Computed values

HgS (Pnma), temperature: 600, bands: hse06, carriers: electrons, doping: 19 by strained cells' levels (r²SCAN, without spin-orbit coupling) -> deformation potential constant E1 for electrons 2.2 eV
cesium tantalum telluride (CsTa3Te3) (P63/m) by r²SCAN -> density 7.80 g/cm3, ΔE vs. competing phases 86 meV/atom, cohesion energy 4.99 eV per atom, density of states at the Fermi energy 0.13 per eV per atom
Ca4Sb2S (I-42d) by r²SCAN+rVV10 -> density 3.71 g/cm3, ΔE vs. competing phases 68 meV/atom, cohesion energy 4.02 eV per atom
nickel vanadium oxide (Ni4V2O9) (P-3c1) by r²SCAN+U -> shear modulus of elasticity 73 GPa, E-modulus 194 GPa
Li-Pd-Ga compound LiPd2Ga (P63/mmc), (0001) slab, alternative termination by r²SCAN -> surface energy σ 0.81 J/m²
L12 TaIr3 (Pm-3m), spin-orbit: if heavy by the Boltzmann equation for a metal (on r²SCAN's electron-phonon coupling, with PBEsol's spin-orbit correction) -> phonon-limited electrical resistivity at 300 K 9.58 micro-ohm cm, r2SCAN electron-phonon resistivity at 300 K in the lowest-resistivity direction, including any SOC correction 9.58 micro-ohm cm, resistivity along the most resistive direction divided by that along the least resistive (r²SCAN, any spin-orbit correction included) 1.00, electron mean free path λ at 300 K (r2SCAN, with any SOC correction) 16.8 nm, electron transport relaxation time τtr at 300 K (Drude model, r2SCAN, incl. any SOC correction) 19.9 fs, r2SCAN square-wire resistivity ρ (w = 8 nm, T = 300 K, any SOC correction included) 28.0 micro-ohm cm
KBa3AgHgBi2 (Pmm2) by r²SCAN+rVV10 -> net spin moment 0.00 μB per atom
SnGeTe2 (R3m), temperature: 600, bands: hse06, carriers: electrons, doping: 19 by strained cells' stresses (r²SCAN) -> AMSET input longitudinal modulus 57 GPa